Simulation summary

| Crystal | System | Method | Remark | Infrared intensity (per cell, field normal to the surface) [km/mol] |
|---|---|---|---|---|
| otherwise H-passivated (110) surface of Si | band of the bend of SiH bonded to three Si (6 modes per cell) at the reacting site before the step SiH2Cl* → SiH* + HCl(g) (at two bonded surface atoms (Si-SiH2Cl and Si-H)), in-plane cell area of 1.3 nm² | GGA-PBEsol | not checked against measurements | 2.8 |
| amorphous SiO2 slab bearing 4.1 OH per square nanometer of surface | band of the bend of OH bonded to Si (the highest in wavenumber of 4 such; one mode per cell) at the reacting site before the step O-H* + Hf(NEtMe)4 → O-Hf(NEtMe)3* + HNEtMe, in-plane cell area of 1.5 nm² | r2SCAN+rVV10 | not checked against measurements; one small patch, and a learned potential made the glass | 29 |